Calculated properties

Q: What does time-dependent LDA give for ReOsB$_{4}$ (P$\bar{6}$m2)?
A: The TDDFT principal electron energy-loss peak position is 28.1 eV.

Q: What does time-dependent LDA give for W$_{2}$TcAlSi$_{5}$ (Fmm2)?
A: The TDDFT principal electron energy-loss peak position is 21.6 eV.

Task: estimate the time-dependent LDA result for Tc$_{2}$Rh (Cmcm).
Answer: TDDFT principal electron energy-loss peak position 29.1 eV

Task: estimate the time-dependent LDA result for RuOsB$_{4}$ (Pmm2).
Answer: TDDFT principal electron energy-loss peak position 28.0 eV

Q: What does time-dependent LDA give for Al$_{3}$BS$_{6}$ (C2)?
A: The TDDFT principal electron energy-loss peak position is 19.5 eV.

Task: estimate the time-dependent r²SCAN result for TcIr$_{3}$PtBe$_{3}$ (P4mm).
Answer: TDDFT principal electron energy-loss peak position 28.5 eV

Task: estimate the time-dependent LDA result for IrPt$_{2}$B$_{3}$ (P6$_{3}$/mmc).
Answer: TDDFT principal electron energy-loss peak position 29.1 eV

Q: What does time-dependent LDA give for Ta$_{6}$IrSi (Pm$\bar{3}$)?
A: The TDDFT principal electron energy-loss peak position is 22.6 eV.

Q: What does time-dependent r²SCAN give for hexagonal BaVSe$_{3}$?
A: The TDDFT principal electron energy-loss peak position is 22.9 eV.

Q: What does time-dependent LDA give for EuSnCl4 (P4/mmm)?
A: The TDDFT principal electron energy-loss peak position is 17.6 eV.

Q: What does time-dependent LDA give for Mo$_{2}$BC (molybdenum borocarbide) (Cmcm)?
A: The TDDFT principal electron energy-loss peak position is 26.6 eV.

Q: What does time-dependent r²SCAN give for WMoC$_{2}$ (P$\bar{6}$m2)?
A: The TDDFT principal electron energy-loss peak position is 27.9 eV.

Task: estimate the time-dependent LDA result for Li$_{3}$Se (P6$_{3}$/m).
Answer: TDDFT principal electron energy-loss peak position 14.7 eV

Q: What does time-dependent r²SCAN give for SrAl$_{2}$Sb$_{2}$O$_{7}$ (R32)?
A: The TDDFT principal electron energy-loss peak position is 20.2 eV.

Task: estimate the time-dependent LDA result for PoCl$_{4}$ (polonium tetrachloride) (I4$_{1}$/amd).
Answer: TDDFT principal electron energy-loss peak position 21.2 eV

Q: What does time-dependent LDA give for Ta4MoC5 (I4/m)?
A: The TDDFT principal electron energy-loss peak position is 26.3 eV.